First-principles data

compound & symmetry & case & method & remark & surface energy σ [J/m2] & observed \\
\hline
gallium-III & I4/mmm, No. 139 & (110) slab, 9.9-Å-thick slab & HSE06 hybrid DFT & doubtful: it includes the strain energy of another functional's geometry & 0.60 & Ga (Cmce): mean surface energy 0.767 J/m² (283 to 293 K) \\
Ti2ZrHfAs2 & I4mm, No. 107 & (100) slab, 5.6-Å-thick slab & DFT (PBEsol) & - & 2.11 & - \\
Ga4CuNi2Y & R-3m, No. 166 & (11-20) slab, 10.1-Å-thick slab & PET-OMat-S (machine-learned potential) & - & 1.10 & - \\
Ru2CuAl3 & P4/mmm & (101) surface, 11.4 Å film & SOGGA & doubtful: it includes the strain energy of another functional's geometry & 2.87 & - \\
Pd2Mo & R-3m, No. 166 & (11-20) slab, 11.0-Å-thick slab & r2SCAN meta-GGA & - & 1.89 & - \\
In4Ni2MgCa & Amm2, No. 38 & (010) slab, 10.5-Å-thick slab & N12 & doubtful: it includes the strain energy of another functional's geometry & 1.08 & - \\
Hf6C3N2O & C2/m, No. 12 & (100) slab, 20.5-Å-thick slab & DFT (PBEsol) & - & 2.12 & - \\
PdPt4Ti5 & P4/mmm, No. 123 & (110) slab, 5.9-Å-thick slab & DFT (PBEsol) & - & 2.31 & - \\
Al5AgCo4 & P4/mmm, No. 123 & (110) slab, 8.0-Å-thick slab & SG4 & doubtful: it includes the strain energy of another functional's geometry & 2.19 & - \\
ZrNiGeAs & P4/nmm, No. 129 & (100) slab, 7.4-Å-thick slab & GAM & doubtful: it includes the strain energy of another functional's geometry & 1.36 & - \\
aluminum oxide (Al2O3) & P21/c, No. 14 & (001) slab, 10.1-Å-thick slab & MACE-MPA-0 (machine-learned potential) & - & 1.14 & Al2O3 (phase not stated): mean surface energy 0.905 J/m² (face) \\
AuNi3Sb8 & R-3, No. 148 & (0001) slab, 3.6-Å-thick slab & r2SCAN+rVV10 & - & 0.69 & - \\
Sr2CuWO6 & I4/m & (100) surface, 5.4 Å film & r2SCAN meta-GGA & - & 0.90 & - \\
Ti6ZrSb6 & P6/mmm, No. 191 & (10-11) slab, 12.9-Å-thick slab & PET-MAD-S 1.6 (machine-learned potential) & - & 1.13 & - \\
Al3GaInP5 & Imm2, No. 44 & (100) slab, 7.8-Å-thick slab & DFT (PBEsol) & - & 0.89 & - \\
MgHfZrAg & P4mm & (110) surface, 8.9 Å film & DFT-LDA & doubtful: it includes the strain energy of another functional's geometry & 1.70 & - \\
ScFeIrRh & F-43m & (110) surface, 4.4 Å film & PET-OMat-S (machine-learned potential) & - & 1.44 & - \\
Ga2InSb3 & C2221, No. 20 & (110) slab, 12.0-Å-thick slab & HSE06 hybrid DFT & doubtful: it includes the strain energy of another functional's geometry & 0.36 & - \\
InHf2B2 & Cmmm, No. 65 & (110) slab, 12.1-Å-thick slab & MS0 & doubtful: it includes the strain energy of another functional's geometry & 2.30 & - \\
Sc2Sr2O5 & C2/m, No. 12 & (110) slab, 7.7-Å-thick slab & SCAN & doubtful: it includes the strain energy of another functional's geometry & 1.15 & - \\
Co2Pt & I4/mmm & (110) surface, 7.4 Å film & DFT (PBEsol) & - & 2.61 & - \\
SnPb4S3Se2 & Imm2, No. 44 & (010) slab, 11.9-Å-thick slab & r2SCAN meta-GGA & - & 0.11 & - \\
Y3PS2 & P-3m1, No. 164 & (11-20) slab, 7.8-Å-thick slab & SevenNet-l3i5 (machine-learned potential) & - & 1.05 & - \\
Pt5Ge2 & C2/c, No. 15 & (001) slab, 11.1-Å-thick slab & HISS & doubtful: it includes the strain energy of another functional's geometry & 1.73 & - \\
Ag3KTe2 & C2/m, No. 12 & (110) slab, 8.6-Å-thick slab & PET-OMat-S+D3(BJ) (machine-learned potential) & - & 0.49 & - \\
Cu2LaP2 & I4/mmm, No. 139 & (100) slab, 7.7-Å-thick slab & DFT-LDA & doubtful: it includes the strain energy of another functional's geometry & 1.32 & - \\
Ti3V2C5 & C2/m & (010) surface, 6.3 Å film & DFT (PBEsol) & - & 1.66 & - \\
AgCu2 & I4/mmm & (110) surface, 9.6 Å film & mBEEF & doubtful: it includes the strain energy of another functional's geometry & 1.05 & - \\
ZnCa2O3 & Cmc21, No. 36 & (100) slab, 11.2-Å-thick slab & HSE12s & doubtful: it includes the strain energy of another functional's geometry & 0.88 & - \\
NiMoB2 & P21/m, No. 11 & (010) slab, 9.1-Å-thick slab & rVV10 & doubtful: it includes the strain energy of another functional's geometry & 3.23 & - \\
TaCo3 & P63/mmc & (0001) surface, 8.2 Å film & HSE06 hybrid DFT & doubtful: it includes the strain energy of another functional's geometry & 0.85 & - \\
ordered TiIn0.5Ga0.5 & P4/mmm, No. 123 & (110) slab, 4.1-Å-thick slab & r2SCAN meta-GGA & - & 1.53 & - \\